C15H13CdN3O5S (No. 2) / r2SCAN+rVV10 / average partial charge on nitrogen by Bader partitioning -1.33 e / average partial charge on hydrogen by Bader partitioning 0.19 e / average partial charge on cadmium by Bader partitioning 1.36 e / average partial charge on carbon by Bader partitioning 0.21 e / average partial charge on oxygen by Bader partitioning -1.38 e / average partial charge on sulfur by Bader partitioning 4.03 e